Calculated properties

Q: What does detailed balance with unit sticking on optB88-vdW//rev-vdW-DF2 give for F* on Al-terminated Al3Ta(110) (* = surface-bound atom) (remark: the same calculation in rev-vdW-DF2 missed its lab check on binding energies)?
A: The common logarithm of the desorption rate coefficient k_des in s⁻¹ at 200 °C is -44.4, the common logarithm of the desorption rate coefficient k_des in s⁻¹ at 300 °C is -34.1 and the common logarithm of the desorption rate coefficient k_des in s⁻¹ at 400 °C is -26.9.

Q: What does LAK on r2SCAN geometries give for an O atom (bonded to 1 In, 1 Ga and 1 Zn; 2.93 Å from the defect) at interstitial H (charge -1; as H on metal; nearest metals In at 1.9 Å, In at 1.9 Å, In at 2.9 Å, Zn at 3.3 Å and Ga at 3.4 Å) in amorphous In-Ga-Zn oxide (In:Ga:Zn = 2:1:1) (remark: such values missed their lab check; a learned potential made the glass; usually not the lowest form at this charge)?
A: The ¹⁷O QCC (C_Q) is 4.57 MHz.

Q: What does r2SCAN+rVV10 give for polar orthorhombic (Pca21) ZrO2 with Y on 6.25% of the cation sites and compensating vacancies on 1.56% of the O sites ((111) film at +2% biaxial strain, one quasi-random Zr30Y2O63 cell)?
A: The Bader charge of Y (average) is 2.25 e, the Bader charge of Zr (average) is 2.69 e and the Bader charge of O (average) is -1.35 e.

Q: What does r2SCAN ΔSCF on r2SCAN+rVV10 geometries give for a C atom (bonded to 3 H and C; one of 2 alike) of intact adsorbed acetone on hydroxylated monoclinic HfO2 (-111) facet with 2.3 terminal OH and 2.3 μ-OH groups per nm² (at a coverage of 0.76/nm²) (remark: its lab check passed, but had no case like this; a bond of the surface opens)?
A: The binding energy E_b of the carbon 1s level with respect to the vacuum level of the surface without adsorbates (calibrated to one measured line) is 289.96 eV.

Task: estimate the r2SCAN+rVV10 result for a surface Si atom (bonded to H, 4 Ni and Si; 0.1 Å above the adsorbate-free surface's top heavy atom) beside reacted HBr (split into Br (on Si) and H (on Si)) on bare (010) surface of NiSi (space group Pnma, b < a and b < c) (at a coverage of 0.89/nm²) (remark: the thin slab distorts; the surface is metastable, as it has a lower form; other products may be lower).
Answer: Si–H bond length 1.50 Å, smallest bonded Si–Ni distance 2.27 Å, maximum Si–Ni bond length 2.45 Å and Si–Si bond length 2.47 Å

Q: What does rev-vdW-DF2//r2SCAN+rVV10 give for an inhibitor layer of pivalic acid (bound by tBuCOOH + OH* → C5H9O2* + H2O) on SiOCH, modeled as methylated amorphous SiO2 with 2.8 Si-CH3 and 1.4 OH per nm² (surface cell area 1.45 nm²) (remark: r2SCAN+rVV10 missed its lab check on layers' densities and losses; another form might fill its gaps; one patch of a glass that a learned potential made; the slab may have a lower form; this layer may not form)?
A: The mean reaction energy of the molecules added between 0 and 0.7 per nm² is -0.08 eV and the mean reaction energy of the molecules added between 0.7 and 1.4 per nm² is 0.54 eV.

Task: estimate the ωB97M-V//ωB97X-D3(BJ) result for ion-pair production in the gas phase (e + Ir(SiH3)(CO) → Ir(CO)⁺ + SiH3⁻ + e) (remark: not checked against measurements; unsure, as CCSD(T) disagrees; includes a large, rough spin-orbit shift).
Answer: minimum energy thermochemically required for the reaction at 0 K 9.68 eV

Q: What does rev-vdW-DF2 give for RuCl2(CO) on the Ru/Si-terminated CsCl-type RuSi(110) surface?
A: The adsorbate net charge from Bader charge analysis is -0.78 e, the work function shift on adsorption at 1 adsorbate per 0.97 nm² is 0.26 eV and the harmonic ν_max of the adsorbate is 1971 1/cm.

Task: estimate the DFT-r2SCAN result for a Ga vacancy with added H near the interface of amorphous Al2O3 on amorphous InGa3Zn2O8 (z = 2.2 Å into amorphous InGa3Zn2O8, with z = 0 at interface 1) (remark: one site in one model; a metastable level in HSE06; the glass itself may hold the carrier; the defect moves or rebonds away from this site; includes a wider rearrangement of the stack; the same calculation in HSE06 missed its lab check).
Answer: thermodynamic transition level ε(0/-1) relative to the valence band maximum of amorphous InGa3Zn2O8 1.03 eV

Task: estimate the r2SCAN+rVV10 result for substitutional Ga on the Al site at the 180° domain wall lying in the (11-20) plane of wurtzite AlN (armchair polarity inversion boundary, 0 charge state, one defect for every 107 Å² of boundary) (remark: not checked against measurements).
Answer: binding energy of the defect to the domain wall, positive for attraction 0.002 eV and absolute value of the defect energy difference between the two domains 0.000 eV

Task: estimate the ωB97M-V//r2SCAN+rVV10 result for the reaction [CH3O3S]* + MoO2Cl2 → Cl* + [CH3O3S]MoO2Cl at a full inhibitor layer of methanesulfonic acid (bound by MeSO3H + NH2* → CH3SO3* + NH3; 3.4 per nm²) on amorphous Si3N4 with 4.3 NH2 and 4.3 NH per nm² (1.16 nm² cell) (remark: not checked against measurements; its edge-sharing tetrahedra may be unusually reactive; one patch of a glass that a learned potential made; the slab has a lower form).
Answer: reaction energy with the products still adsorbed, referenced to the separated reactants -0.12 eV and E(separated products) − E(separated reactants) 0.85 eV

Task: estimate the DFT-HSE06 result for oxygen vacancy (V_O) close to the interface between amorphous Al2O3 and amorphous InGaZnO4 (at a depth of 5.1 Å in amorphous Al2O3 from interface 1, 4-fold coordinated by Al) (remark: one site in one model; one charge is only metastable; a nearby site is lower; a lower state of another sort isn't counted; a lower structure may be missing; this method missed its lab check; includes rebonding).
Answer: configuration-coordinate difference ΔQ between the +2 and 0 charge states 9.2 amu^½ Å

Task: estimate the DFT-r2SCAN result for the I_2 stacking fault on (0001) in GaAs (P63mc).
Answer: planar fault energy -55.6 mJ/m² and unrelaxed fault energy -53.7 mJ/m²

Q: What does DFT-r2SCAN give for 4H-SiC (P63mc) with a substitutional Ge concentration of 1.0×10²¹/cm³ (2.08% of C lattice sites) (periodic neutral impurity centers of 3m symmetry, pseudo-cubic site with a first shell of 4 Si, pristine r2SCAN lattice vectors, non-SOC calculation) (remark: not checked against measurements; another form is close in energy, and other methods may prefer it)?
A: The zone-folding-corrected conduction-band group velocity relative to the undoped band's, at the Fermi level that one electron per dopant would give is 0.97, the conduction-band unfolding weight at the nominal Fermi energy for one electron per impurity is 94 %, the Ge contribution to the conduction band at the energy reached by filling it with one electron per dopant is 1.6 % and the site-projected conduction-band weight (replaced atom, before doping, at the level reached with one electron per dopant) is 0.9 %.

Task: estimate the DFT-PBEsol result for the impurity-diffusion jump of one tin atom into a neighboring molybdenum vacancy in Mo (Im-3m) (jump distance 2.73 Å, fractional displacement (0.5, 0.5, 0.5)) (remark: not checked against measurements).
Answer: migration barrier 0.49 eV

Q: What does harmonic transition-state theory on optB88-vdW//rev-vdW-DF2 give for the elementary step C2H4* → 2 CH2* on TiSi(210) with Si termination (indexed with b < c < a) (remark: the same calculation in rev-vdW-DF2 missed its lab check on barriers)?
A: The lg(k_fwd/s⁻¹) at 200 °C is 1.3, the lg(k_fwd/s⁻¹) at 300 °C is 3.3, the lg(k_fwd/s⁻¹) at 400 °C is 4.7, the log10 of the backward rate constant in site⁻¹ s⁻¹ at 300 °C and unit coverages is -0.1 and the common logarithm of the reaction probability per molecule striking the surface from the gas at 300 °C is -7.2.

Q: What does ωB97M-V//ωB97X-D3(BJ) give for the gas-phase dissociation AlMe(OH) → Al(OH) + CH3 (remark: not checked against measurements)?
A: The energy required to break the bond at T = 0 K is 1.27 eV.

Task: estimate the r2SCAN+rVV10 result for the removal of one surface atom as Ni(g) on S/Ni(111) with 14.4 S atoms nm⁻² adsorbed on the originally clean surface (0.62 nm² supercell) (remark: not checked against measurements; a rebuilt layer, which a real surface needn't reach; an upper bound; its electronic state is in doubt).
Answer: removal energy at the easiest site found, with any ligands taken from the surface 4.78 eV

Q: What does r2SCAN+rVV10 give for a (110) slab in vacuum with 6 cation layers cleaved from bulk rock-salt AlN (space group Fm-3m) (pristine surface) (remark: the same calculation in HSE06 missed its lab check; the k-mesh can miss a band edge)?
A: The ionization energy from the bulk VBM averaged over both surfaces is 5.60 eV.

Task: estimate the r2SCAN on r2SCAN+rVV10 geometries result for intact adsorbed CO on Ru(0001), with a full layer of H in fcc hollows (coverage 0.99 per nm²).
Answer: work function of the adsorbate-covered surface 5.15 eV

Q: What does r2SCAN-D4//ωB97X-D3(BJ) give for the gas-phase abstraction reaction of H atoms with In(CH3)3 to give In(CH2)(CH3)2 and H2 (remark: the same calculation in ωB97M-V missed its lab check on activation energies)?
A: The activation enthalpy at 298 K relative to the separated reactants on the doublet surface is 3.8 kJ/mol.

Task: estimate the r2SCAN+rVV10 result for single potassium adatom on suspended monolayer PtS2 (1T polytype) without defects (at the transition state for crossing the sheet).
Answer: out-of-plane distance from the center plane of the sheet 0.32 Å, Bader charge of K 0.75 e, minimum K–S distance 2.77 Å, minimum K–Pt distance 2.82 Å and E_def of the sheet 6.79 eV

Task: estimate the r2SCAN with HSE06 band edges result for Ag on La's site in hexagonal La2O3 (P-3m1) (remark: less sure for a partly filled d or f shell; r2SCAN misplaces the host's 4f levels; the host's gap may be too narrow).
Answer: (2+/0) CTL above the VBM 1.19 eV, (2+/0) CTL below the CBM 4.09 eV, (0/2-) CTL above the VBM 1.78 eV, (0/2-) CTL below the CBM 3.50 eV, (2-/4-) CTL above the VBM 4.93 eV and (2-/4-) CTL below the CBM 0.35 eV

Task: estimate the LAK on r2SCAN geometries result for an O atom (neighbours In at 2.04 Å (which has 4 O), In at 2.06 Å (5 O), In at 2.24 Å (6 O); 3.23 Å from the defect) at an O vacancy (charge +1; the missing O was bonded to 3 In and 1 Zn; nearest metals Zn at 1.8 Å, In at 2.0 Å, In at 2.3 Å, In at 2.5 Å and Ga at 3.6 Å) in amorphous InGaZnO4 (remark: a learned potential made the glass; this form is never the stable one in HSE06).
Answer: integrated s spin density within the atom's PAW sphere 0.005 electrons and p contribution to the atom's net spin in its projector augmented-wave (PAW) sphere 0.067 electrons

Task: estimate the r2SCAN+rVV10 result for lone tungsten atom on a free-standing one-layer 1H-MoS2 membrane with a top-side S vacancy dimer (adsorption geometry, approach from the underside).
Answer: Bader charge of W 1.07 e, Hirshfeld magnetic moment of W 1.24 μ_B, M_tot 2 μ_B, minimum W–S distance 2.20 Å and minimum W–Mo distance 2.41 Å

Task: estimate the DFT-HSE06 result for N_O in α-quartz GeO2 (P3121) (charge 0, spin 1/2, about C1 symmetry, nucleus: O with 2 Ge at 1.74 to 1.75 Å, 2.89 Å from the atom with the most spin).
Answer: isotropic ¹⁷O HFCC -5.83 MHz, anisotropic ¹⁷O hyperfine coupling constant b (A∥ = a + 2b) -3.90 MHz, ¹⁷O quadrupole coupling constant -7.52 MHz, asymmetry parameter η 0.54, spin density integrated over the atom's Voronoi cell 0.020 electrons and PAW-sphere s spin population of the atom 0.001 electrons

Q: What does PBEsol ΔSCF on r2SCAN+rVV10 geometries give for a Cl atom (bonded to Hf, and to Al of the surface; one of 4 alike) of intact adsorbed HfCl4 on clean NiAl(110) (at a coverage of 1.08/nm²) (remark: not checked against measurements)?
A: The Cl 2p3/2 XPS chemical shift referenced to Cl bonded to Hf in the free HfCl4 molecule after addition of the adsorbate-free surface's work function is -2.51 eV.

Task: estimate the r2SCAN-D4//rev-vdW-DF2 result for solid In(C9H11F6N2O)(Me)2 (C9H11F6N2O has SMILES CN(C)CCN=C(C=C([O-])C(F)(F)F)C(F)(F)F) (molecular crystal, sp. gr. P21/c, Z_prim = 4, one ordered configuration of the disordered crystal) (remark: the same calculation in rev-vdW-DF2 missed its lab check on differences between like compounds).
Answer: static sublimation energy without vibrational contributions 105.1 kJ/mol, subl. enthalpy (298 K) 99.2 kJ/mol and D4 dispersion contribution to the static sublimation energy 58.5 kJ/mol

Task: estimate the r2SCAN-D4/SMD//B3LYP-D4 result for the aqueous reaction between the HF2⁻ anion and SiF3-CH(SiH3)2 (a cluster analogue of SiC or SiCO) that breaks the Si–C linkage (associative pathway, 3 additional explicit waters, etchant concentration 1 mol/L) (remark: this method missed its lab check; the change with temperature is unreliable).
Answer: log10(k_Eyring/s⁻¹) per bond at 80 °C with 1 mol/L etchant -0.8

Task: estimate the PBEsol ΔSCF on HSE06 geometries result for an O atom (bonded to 1 H at 0.96 Å, 1 Si at 1.83 Å and 1 Hf at 2.19 Å; bonded to the added H; 0.7 Å into the amorphous SiO2 from the interface) at interstitial H (charge +1; 1.5 Å into the amorphous SiO2 from the interface) in a stack of monoclinic HfO2(001) on amorphous SiO2 (remark: atoms' shifts narrowly missed their lab check; one small model of the interface).
Answer: O 1s binding energy shift with respect to the same atom without the defect 2.35 eV, O 1s initial-state shift referenced to the same atom without the defect 1.80 eV and core-hole screening contribution to the O 1s shift with respect to the same atom in the absence of the defect 0.55 eV

Q: What does DFT-r2SCAN give for the Σ57 (445)[1-10] symmetric tilt grain boundary in CsCl-type IrAl?
A: The shortest Al–Al interatomic distance is 2.63 Å, the shortest Al–Ir interatomic distance is 2.39 Å and the shortest Ir–Ir interatomic distance is 2.53 Å.

Task: estimate the PBE0-D3(BJ) result for gaseous [Sr(acac)2]2 (acac: acetylacetonato).
Answer: r_min(Sr–O), centre to ligand 2.396 Å, longest Sr–O distance from central atom to ligand 2.582 Å, central Sr atomic charge from intrinsic atomic orbitals 1.80 e, Bader charge of the central Sr atom 1.69 e and separation of the two central atoms 3.611 Å